Compound & Symmetry & Method & Magnetic moment [μB/atom] \\
\hline
Ti2NiPt & P4/mmm & r2SCAN meta-GGA & 0.0 \\